DD-PBE0 on HSE06 geometries predicts that C in an interstitial position in silicon (charge +1, spin 1/2, about C2v symmetry, nucleus: Si with 4 Si at 2.29 to 2.36 Å, 3.39 Å from the atom with the most spin, mean of 2 alike) (remark: the isotropic part lacks core polarization) has an isotropic ²⁹Si hyperfine coupling a of -33.2 MHz and an axial ²⁹Si hyperfine coupling b (A∥ = a + 2b) of -5.20 MHz.
DD-PBE0 on HSE06 geometries predicts that interstitial C next to interstitial H in 4H-SiC (space group P63mc) (4H polytype, charge 0, spin 1/2, about Cs symmetry, nucleus: Si with 4 C at 1.78 to 1.90 Å, 1.78 Å from the atom with the most spin) (remark: the isotropic part lacks core polarization) has an isotropic ²⁹Si hyperfine coupling a of 27.4 MHz and an axial ²⁹Si hyperfine coupling b (A∥ = a + 2b) of -1.63 MHz.
DFT-HSE06 predicts that Cu on Si's site in zinc-blende SiGe (space group F-43m) (an ordered alloy, charge 0, spin 1/2, about Cs symmetry, nucleus: Si with 4 Ge at 2.40 to 2.41 Å, 5.99 Å from the atom with the most spin) (remark: not the lowest state that a search found; not HSE06's ground state; probably depends on the cell's size; a mean over unlike nuclei or directions; sensitive to the k-mesh; rough, as it's sensitive to the k-mesh; the isotropic part lacks core polarization) has an isotropic ²⁹Si hyperfine coupling a of -21.2 MHz and an axial ²⁹Si hyperfine coupling b (A∥ = a + 2b) of -5.74 MHz.
r²SCAN on HSE06 geometries predicts that an O vacancy adjacent to an O vacancy in sinoite (disilicon dinitride oxide) (charge +1, spin 1/2, about Cs symmetry, nucleus: Si with 1 O at 1.63 Å and 3 N at 1.72 to 1.75 Å, 2.99 Å from the atom with the most spin, mean of 2 alike) (remark: this charge is never the stable one; the isotropic part lacks core polarization) has an isotropic ²⁹Si hyperfine coupling a of -8.07 MHz and an axial ²⁹Si hyperfine coupling b (A∥ = a + 2b) of -0.93 MHz.
DD-PBE0 on HSE06 geometries predicts that Zn replacing Si in alpha-quartz silica (space group P3$_{2}$21, no. 154) (charge -1, spin 1/2, about C2 symmetry, nucleus: Si with 4 O at 1.58 to 1.63 Å, 1.58 Å from the atom with the most spin, mean of 2 alike) (remark: the isotropic part lacks core polarization) has an isotropic ²⁹Si hyperfine coupling a of 12.6 MHz and an axial ²⁹Si hyperfine coupling b (A∥ = a + 2b) of -0.71 MHz.
DFT-HSE06 gives Ti replacing Si adjacent to a N vacancy in β-silicon nitride (space group P6$_{3}$/m, no. 176) (charge 0, spin 1/2, on the N site with 3 Si at a mean 1.73 Å, about Cs symmetry, nucleus: Si with 3 N at 1.75 Å, 2.77 Å from the atom with the most spin) (remark: the isotropic part lacks core polarization) an isotropic ²⁹Si hyperfine coupling a of -129 MHz and an axial ²⁹Si hyperfine coupling b (A∥ = a + 2b) of -10.4 MHz.